Simulation summary

hafnium zirconium nickel boride (HfZrNi4B4) (space group Cmmm) | HSE12s | calculated electronic band gap: 0.00 eV
copper lead antimonide (CuPbSb) (space group P2_13) | MACE-MPA-0 (machine-learned potential) | V/N: 24.7 Å³/atom
Ta2MoN3 (space group P-62c) | PBEsol | V/N: 11.0 Å³/atom
MgZr3Ti2 (space group P4/mmm) | PBEsol | lowest optical-branch frequency at the BZ center (negative for an imaginary mode): 66.59 cm⁻¹ | phonon-induced electrical resistivity parallel to the basal plane at room temperature: 50.75 micro-ohm cm | phonon contribution to the c-axis resistivity at room temperature: 117.3 micro-ohm cm | λ_e-ph: 0.886 | 300 K electron mean free path: 2.247 nm
N1 Sc4 Se3 (space group Cmmm) | MACE-MPA-0 (machine-learned potential) | V/N: 18.1 Å³/atom
lithium scandium carbide (LiScC) (space group F-43m) | PBEsol | calculated electronic band gap: 0.92 eV
lutetium nickel germanide (LuNi4Ge) (space group F-43m) | PET-OMat-S (machine-learned potential) (remark: without LO-TO splitting) | top zone-centre optical mode: 343 cm⁻¹
Sr2LuWO6 (space group C2/m) | MS1 | density of states within about 0.2 eV of the Fermi energy: 0.347 states/eV per atom
LaZnGa3 (space group I4mm) | HSE06 | V/N: 20.1 Å³/atom
AlHfZn (space group I4mm) | PET-OMat-S (machine-learned potential) | lowest optical-branch frequency at the BZ center (negative for an imaginary mode): 119.6 cm⁻¹
zinc indium oxide (Zn3In2O6) (space group R3m), -1.5% equibiaxial strain in (0001) | PBEsol | lowest optical-branch frequency at the BZ center (negative for an imaginary mode): 50.66 cm⁻¹
Br4 Cs1 H2 K1 (space group I422) | PBEsol | bulk modulus K: 12 GPa